r2SCAN+rVV10 predicts that La2O5Sn (space group P-1) has a volume of 14.4 Å³/atom.
r2SCAN meta-GGA gives Cu2TaAl (space group P21) a volume of 13.7 Å³/atom.
r2SCAN meta-GGA predicts that InMo6O6 (space group P-31m) has a volume of 14.8 Å³/atom.
r2SCAN+U+rVV10 gives Cr2SnSe5 (space group Cmc21) a volume of 22.8 Å³/atom.